Computed values

Crystal	Symmetry	Case	Functional	Remark	Result
BaIrP	P213	Sb substituting for P, 1 in 16	DFT (r2SCAN)	-	cell length a 6.537 angstrom; average distance from the dopant site to its 3 nearest neighbors 2.592 angstrom; per-atom volume change ΔV/V$_{0}$ 1.650 %
ZrTiC$_{2}$	R$\bar{3}$m, No. 166	(11$\bar{2}$0) face, 8.0 Å thick layer	DFT (r2SCAN)	-	work function Φ 3.7 eV
Hf$_{6}$CuTe$_{2}$	P$\bar{6}$2m, No. 189	-	MACE-MPA-0 (machine-learned potential)	without LO-TO splitting	top zone-centre optical mode 198 1/cm
LiFeO$_{3}$	P1, No. 1	Ru at the Fe position (site 2 of 2), 1-in-6 replacement	hybrid DFT (HSE06)	not the ground state; doubtful: it includes the strain energy of another functional's geometry	substitution energy E$_{sub}$ 0.3 eV
FePt4Ni3	I4/mmm	(100) surface, 5.7 Å film	DFT (r2SCAN)	-	work function Φ 5.2 eV
Mg3Ir2RhSn3	P-62m	neutral Rh interstitial, 27-atom cell, from the pure elements	SevenNet-0 (machine-learned potential)	-	formation energy E$_{f}$ 1.3 eV
Ba$_{3}$In$_{2}$Ge$_{2}$	Immm, No. 71	(100) face, 11.2 Å thick layer	DFT (r2SCAN)	-	work function Φ 3.2 eV
TaMo	C2/m, No. 12	(100) face, 4.0 Å thick layer	MS0	-	work function Φ 4.1 eV
Li3HTeO4	P21/m	neutral Li-on-Te antisite, 36-atom cell	GW (G₀W₀@r2SCAN)	-	calculated ε(lowest unoccupied) − ε(highest occupied) 3.699 eV
Ca2Zn2In	P4/mbm	Mg substituting for In, 1 in 6	DFT (r2SCAN)	-	cell length a 7.683 angstrom; lattice constant c 4.138 angstrom; average distance from the dopant site to its 4 nearest neighbors 3.025 angstrom; per-atom volume change ΔV/V$_{0}$ 0.525 %
Ni$_{3}$Au$_{2}$CuSn$_{6}$	P$\bar{3}$1m, No. 162	-	hybrid DFT (HSE06)	doubtful: it includes the strain energy of another functional's geometry	formation enthalpy -0.2 eV/atom
half-Heusler MgNiSb	-	Ag at the Mg position, 1-in-8 replacement	optPBE-vdW	-	substitution energy E$_{sub}$ 1.3 eV